First-principles data

[HSEsol] MgTiGa₂ [P4/mmm], Ti_Ga⁰, 32-atom supercell: average DOS within approximately ±0.4 eV of the Fermi level = 0.358 states/eV per atom
[MACE-MPA-0 (machine-learned potential)] PtAg₃ (100) [I4/mmm], 8.1-Å-thick slab: γ_surf = 1.01 J m-2